Simulation summary

1. K2SrGeI6 in P4/mmm, no. 123, at 1.5 GPa: HSEsol theoretical minimum direct band gap 1.744 eV